Simulation summary

## Ruddlesden–Popper Sr3Ti2O7 (I4/mmm), Fe substituting for Ti, 1 in 4
DFT-PBEsol results
lattice constant a: 3.857 angstrom
lattice parameter c: 20.13 angstrom
average distance from the impurity site to the 6 nearest atoms: 1.893 angstrom
change in average atomic volume: -2.308 %